Computed values

CuAu-type GaInAs2, Be substitutional on Ga, In and Ga in alternate (001) planes (the real alloy is mostly random), charge -1, atom: In with 4 As at 2.61 to 2.64 Å, 4.1 Å from the defect; PBEsol ΔSCF on r2SCAN geometries (remark: such values missed their lab check, which had only other elements; one k-point can split like atoms by about 0.3 eV); In 3d binding energy shift with respect to the pristine bulk -0.23 eV
zinc-blende AlAs (F-43m), vacancy of As, net spin 1 μB at charge +2 and 0 μB at charge +1; DD-r2SCAN + one-dimensional multiphonon theory with HSE06 coupling (remark: one charge is never the lowest (negative U); other routes probably dominate; such values missed their lab check badly, and real capture can be far faster); σ_p (direct multiphonon, 300 K, q = +1) 3.7e-21 cm²
a-InGaZnO4 with 6.9 surface OH sites per nm², band of the antisymmetric deformation of CH3 bonded to C (2 modes per cell) at the reacting site before the step O-H* + O-ZnEt* → (O)2Zn* + C2H6 (earlier: ZnEt2 binds at O-H and loses Et as C2H6), cell area 1.2 nm²; rev-vdW-DF2 (remark: such values missed their lab check in r2SCAN+rVV10; one small patch, and a learned potential made the glass); intensity-weighted centroid of the harmonic frequencies 1444 cm^-1
MgO, pair made of a Mg vacancy and an Al substitutional on Mg, charge 0, spin 1/2, about Cs symmetry, nucleus: O with 5 Mg at 2.00 to 2.07 Å, 3.05 Å from the atom with the most spin, mean of 2 alike; r2SCAN on HSE06 geometries (remark: HSE06, which gave the structure, may spread the hole too far; its structure isn't quite that of the measured centre); quadrupolar coupling constant χ of oxygen-17 0.89 MHz; spin-up minus spin-down electron count in the atom's Voronoi cell 0.064 electrons
hydrogen-terminated Ge(001)-2×1 surface, reaction Ga(CH3)3(g) + H* → Ga(CH3)2* + CH4(g) (exchange with a surface group; the two bonds swap partners) at a surface Sn atom next to Ge, 2.56 nm² surface cell; r2SCAN+rVV10; ZPE(TS) − ZPE(adsorbed state) 0.00 eV; zero-point energy correction to the transition-state energy relative to the separated reactants 0.04 eV; ZPE contribution to the adsorption energy of the precursor state before reaction 0.05 eV; change in the reaction energy on including ZPE, for separated reactants going to separated products 0.11 eV
Cl adsorbed on the Al/Rh-terminated (110) surface of RhAl with 8.9 preadsorbed O atoms per nm², surface cell area 1.01 nm²; rev-vdW-DF2 (remark: this method missed its lab check on clean surfaces; the surface itself rearranges; may include a further rebuilding of the surface); E_ads (negative if bound) -3.59 eV; change in adsorbate binding energy from the clean surface (positive = weakened, negative = strengthened) -0.04 eV
beta-Si3N4, S substitutional on N, defect charge -3, near-Cs geometry, strictly C1; RPBE at r2SCAN's lattice; average distance between the defect S atom and 2 neighboring Si atoms 2.254 Å
bare C54-TiSi2(001), Ru atom (bonded to 4 C, and to 2 Si and 2 Ti of the surface) of intact adsorbed RuCp2, coverage 0.64 per nm²; PBEsol ΔSCF on r2SCAN+rVV10 geometries (remark: not checked against measurements; the thin slab distorts; the surface is metastable, as it has a lower form; partly dissociated, with a bond stretched by over 18%; a bond of the surface opens; less sure for a transition metal in a compound); core-level Ru 3d5/2 binding-energy shift (relative to Ru bonded to 10 C in gaseous RuCp2, after adding the adsorbate-free surface's work function) -2.67 eV
wurtzite GaN (P63mc), Fe on Ga's site next to P on N's site, charge 0, spin 5/2, about C3v symmetry, nucleus: Fe with 3 N at 1.95 Å and 1 P at 2.25 Å, part of the defect and with the most spin; HSE06 (remark: transition-metal guests' couplings missed their lab check; the orbital term is left out, and may be large); isotropic hyperfine constant a of iron-57 -13.4 MHz; ⁵⁷Fe dipolar hyperfine parameter A_dip (A∥ = A_iso + 2A_dip) -0.49 MHz
InAs, W substitutional on In, defect charge +1, spin moment 2 μ_B, concentration 1·10²⁰ cm⁻³, neglecting scattering by free electrons and holes; HSE06 (partly with r2SCAN force constants) + T-matrix and Boltzmann transport (remark: the same calculation in r2SCAN missed its lab check on dopants that give free carriers; the defect's scattering is probably a little low; leaves out scattering by the defect's spin or reorientation); phononic thermal conductivity k_ph at 200 K 29.1 W/(m·K); phononic thermal conductivity k_ph at 400 K 15.1 W/(m·K); phononic thermal conductivity k_ph at 600 K 9.84 W/(m·K)
a-In-Ga-O (cation ratio In:Ga = 1:5), O atom (bonded to 1 In and 2 Ga; 2.77 Å from the defect) at an O vacancy holding one H (charge -1; as H on metal; the missing O was bonded to 3 Ga; nearest metals Ga at 1.8 Å, Ga at 1.8 Å, Ga at 2.6 Å, Ga at 3.4 Å and Ga at 3.5 Å); r2SCAN (remark: such values missed their lab check; a learned potential made the glass; metals trap two of the electrons, and in HSE06 such forms are almost never as stable as charge +1; includes a lasting rearrangement of the glass); nuclear quadrupole coupling constant C_Q of ¹⁷O -3.32 MHz; electric field gradient asymmetry parameter 0.74
ZrSiO4 (I41/amd), Y on Zr's site, charge 0, spin 1/2, about C1 symmetry, nucleus: O with 1 Si at 1.66 Å and 2 Zr at 2.13 to 2.83 Å, with the most spin; HSE06 (remark: the defect's images may have set the spin's place); p-orbital spin population in the atom's PAW sphere 0.476 electrons
Ru(0001), with a quarter layer of O in hcp hollows (2×2), C atom (in a molecule with no bond to the surface; bonded to 3 H and Si; 1.5 Å above the adsorbate-free surface's top heavy atom) of intact adsorbed SiMe3(OMe), coverage 0.99 per nm²; RPBE ΔSCF on r2SCAN+rVV10 geometries (remark: not checked against measurements); core-level C 1s binding-energy shift (relative to C bonded to 3 H and Si in gaseous SiMe3(OMe), after adding the adsorbate-free surface's work function) -0.93 eV
MoSi2 (I4/mmm), O diffusing interstitially; PBEsol on rescaled r2SCAN geometries (remark: not checked against measurements); migration energy E_m within the (001) plane excluding ZPE 0.92 eV; migration energy E_m within the (001) plane including r2SCAN ZPE 0.88 eV
Si2CN4 (Aea2), Cd substitutional on Si; HSE06; zero-phonon transition energy for electron capture by the q = -1 defect 4.11 eV; reorganization energy for electron capture by the q = -1 defect 1.02 eV; average phonon energy ⟨ħω⟩ for electron trapping at a defect of charge -1 102 meV; classical electron capture barrier ΔE_b (initial charge -1) 2.34 eV; luminescence band maximum for radiative capture of an electron by the defect with charge -1 3.09 eV; 300 K emission peak width (FWHM) for capture of a CBM electron by the -1 charge state 0.77 eV
In-site-doped In2O3 (Ia-3) with [Ti]/([Ti] + [In]) = 1.56% (4.8×10²⁰ cm⁻³), periodically repeated neutral dopants, site with 6 O neighbors and point symmetry 2, r2SCAN lattice constants of the pristine host, no SOC; LAK on r2SCAN geometries (remark: not checked against measurements; another form is close in energy, and other methods may prefer it); Fermi level relative to the conduction band minimum 0.791 eV
Si(CH3)3-NHSiH3 + 2 HF reaction (aqueous, Si-N cleavage, SiCN cluster model), associative mechanism, 3 additional explicit waters, preformed etchant complex at 1 mol/L; ωB97M-V/C-PCM//B3LYP-D4 (remark: this method missed its lab check; ωB97M-V's Si-N barriers are far below those from measured etch rates); overall free-energy barrier ΔG‡ (25 °C, largest climb from the reactants or any earlier minimum) 38.8 kJ mol⁻¹; log₁₀(k_TST/s⁻¹) per bond (25 °C, [preassociated etchant] = 1 M) 6.0
bare Nb(110), surface Nb atom (bonded to 10 Nb, and to Cl of the adsorbate; level with the adsorbate-free surface's top heavy atom; one of 7 alike) beside the adsorbed product of the step MoCl5 → MoCl4* + Cl*, coverage 0.81 per nm²; r2SCAN on r2SCAN+rVV10 geometries (remark: the product may have lower forms); Bader effective charge of niobium in the ground state 0.04 e; Bader charge on Nb in the core-hole state, including the charge of the hole -0.49 e; initial-state ΔBE(Nb 3d5/2) range across like atoms (max − min) 0.12 eV
HfO2 (Pca2_1), pair made of a Zr substitutional on Hf and a Ti substitutional on Hf, charge -2, spin 1, about C1 symmetry, nucleus: Zr with 7 O at 2.03 to 2.35 Å, part of the defect, 3.67 Å from the atom with the most spin; HSE06 (remark: hardly checked against measurements for such a metal; the electron may be partly the host's own; the isotropic part lacks core polarization); ⁹¹Zr anisotropic hyperfine coupling constant b (A∥ = a + 2b) -0.18 MHz
a-In-Zn-O (cation ratio In:Zn = 2:1), In atom (bonded to 6 O at 2.08 to 2.30 Å), pristine structure from quench run 3; LAK on r2SCAN geometries (remark: such values missed their lab check, which had only other elements; a learned potential made the glass); C_Q(¹¹⁵In) -167 MHz
an SnS-type monolayer of SnSiTe2 (Si and Te above, Sn and Te below), relaxed from a polar start; HSE06 on r2SCAN+rVV10 geometries (remark: not checked against measurements; another form is lower than the polar one); E_VBM referred to the vacuum level above, on the Γ–X path at 0.76 of its length from Γ -4.599 eV; conduction band minimum relative to the vacuum above (at 0.12 of the way from Y to S) -3.647 eV
Mo (Im-3m), silver atoms randomly occupying molybdenum lattice sites, N_defects/N_sites = 6.0/100; r2SCAN on PBEsol geometries; Fermi-level DOS per atom 0.57 states/(eV atom)
amorphous Ga-Zn oxide (Ga:Zn = 2:1), Ga atom (bonded to 4 O; 3.67 Å from the defect) at an O vacancy (charge 0; the missing O was bonded to 2 Ga and 1 Zn; nearest metals Ga at 1.5 Å, Ga at 1.7 Å, Zn at 2.6 Å, Zn at 3.2 Å and Ga at 3.6 Å); r2SCAN (remark: not checked against measurements; a learned potential made the glass; with the core hole its sign may differ); Ga 1s BE shift (initial state only) vs. mean Ga BE of the defect-free film 0.31 eV; defect-induced initial-state shift in the Ga 1s binding energy of the same atom 0.02 eV
Pd2Si (P-62m), Mn substitutional on Si, energetically preferred site among the inequivalent ones; r2SCAN; Mn Bader charge 0.90 e; Mn magnetic moment 4.27 μB; relaxation volume ΔV_rel 5.2 Å^3; minimum Mn-Pd distance 2.54 Å; minimum Mn-Si distance 3.26 Å